Experimentally, Se (amorphous) has an electronic permittivity of 5.95 (square of refractive index) and a refractive index of 2.45 (at 2000 nm). Experimentally, Se (trigonal, P3121) has a size of the birefringence of 1.04. r2SCAN and r2SCAN+rVV10 gives Se (C2221) an ε∞ of 7.90, an ionic dielectric constant of 0.26, an index of refraction of 2.81, a refractive index anisotropy (Δn) of 0.573, a sub-bandgap reflectance of 0.226 and an electronic contribution to the polarizability of 4.86 Å³ per formula unit.

HSE06 gives Sr2NH (R-3m) an ε∞ of 4.71, an index of refraction of 2.17, a refractive index anisotropy (Δn) of 0.052, a sub-bandgap reflectance of 0.136 and an electronic contribution to the polarizability of 10.5 Å³ per formula unit.

r²SCAN gives MgO9Sb2Sr3 (P-3m1) (remark: has imaginary modes) an ε∞ of 3.71, an index of refraction of 1.93, a refractive index anisotropy (Δn) of 0.008, a sub-bandgap reflectance of 0.100, an electronic contribution to the polarizability of 21.6 Å³ per formula unit and a highest LO frequency of the IR-active modes of 807 1/cm.

r²SCAN gives Be2SeTe (I-42d) an ε∞ of 6.32, an ionic dielectric constant of 1.67, an index of refraction of 2.51, a refractive index anisotropy (Δn) of 0.004, a sub-bandgap reflectance of 0.186 and an electronic contribution to the polarizability of 12.1 Å³ per formula unit.

HSE06 gives GeInS4Y (P21) an ε∞ of 6.21, an index of refraction of 2.49, a refractive index anisotropy (Δn) of 0.140, a sub-bandgap reflectance of 0.183 and an electronic contribution to the polarizability of 25.9 Å³ per formula unit.

HSE06 gives La2Mo3O12 (lanthanum molybdenum oxide) (C2/c) an ε∞ of 3.64, an index of refraction of 1.91, a refractive index anisotropy (Δn) of 0.012, a sub-bandgap reflectance of 0.097 and an electronic contribution to the polarizability of 28.9 Å³ per formula unit.

As measured, Ba2O4Si (Pnma) has a refractive index of 1.81 (at 589 nm, least principal value). r²SCAN gives Ba2O4Si (P21/m) an ε∞ of 3.05, an ionic dielectric constant of 8.07, an index of refraction of 1.75, a refractive index anisotropy (Δn) of 0.023, a sub-bandgap reflectance of 0.074 and an electronic contribution to the polarizability of 12.1 Å³ per formula unit.

HSE06 gives BaS4SiSn (P21/m) an ε∞ of 5.77, an index of refraction of 2.40, a refractive index anisotropy (Δn) of 0.072, a sub-bandgap reflectance of 0.170 and an electronic contribution to the polarizability of 25.6 Å³ per formula unit.

r2SCAN and HSE06 predicts that Cu3(PO4)2 (P-1) has an ε∞ of 3.31, an ionic dielectric constant of 4.24, an index of refraction of 1.82, a refractive index anisotropy (Δn) of 0.161, a sub-bandgap reflectance of 0.084 and an electronic contribution to the polarizability of 14.8 Å³ per formula unit.

r²SCAN predicts that SrDy2O4 (strontium dysprosium oxide) (Pnma) has an ε∞ of 3.90, an ionic dielectric constant of 15.1, an index of refraction of 1.98, a refractive index anisotropy (Δn) of 0.051, a sub-bandgap reflectance of 0.108 and an electronic contribution to the polarizability of 12.0 Å³ per formula unit.

HSE06 gives Bi2GeO5 (Cm) an ε∞ of 4.27, an index of refraction of 2.07, a refractive index anisotropy (Δn) of 0.274, a sub-bandgap reflectance of 0.121 and an electronic contribution to the polarizability of 16.2 Å³ per formula unit.

HSE06 gives LaBiO4 (P21/c) an ε∞ of 4.88, an index of refraction of 2.21, a refractive index anisotropy (Δn) of 0.075, a sub-bandgap reflectance of 0.142 and an electronic contribution to the polarizability of 12.1 Å³ per formula unit.

r²SCAN gives Tl2Sr(SeO4)2 (R-3m) (remark: has imaginary modes) an ε∞ of 3.50, an index of refraction of 1.87, a refractive index anisotropy (Δn) of 0.036, a sub-bandgap reflectance of 0.092, an electronic contribution to the polarizability of 23.1 Å³ per formula unit and a highest LO frequency of the IR-active modes of 918 1/cm.

HSE06 gives CrNbO4 (chromium niobium oxide) (C2/m) an ε∞ of 4.53, an index of refraction of 2.13, a refractive index anisotropy (Δn) of 0.088, a sub-bandgap reflectance of 0.130 and an electronic contribution to the polarizability of 9.69 Å³ per formula unit.

HSE06 predicts that Sr2FeScO5 (strontium iron scandium oxide) (Cmc21) has an ε∞ of 3.96, an index of refraction of 1.99, a refractive index anisotropy (Δn) of 0.085, a sub-bandgap reflectance of 0.110 and an electronic contribution to the polarizability of 14.3 Å³ per formula unit.

r2SCAN+U and HSE06 gives Cr(SeO3)2 (P21/c) an ε∞ of 4.31, an ionic dielectric constant of 11.3, an index of refraction of 2.08, a refractive index anisotropy (Δn) of 0.195, a sub-bandgap reflectance of 0.122 and an electronic contribution to the polarizability of 16.2 Å³ per formula unit.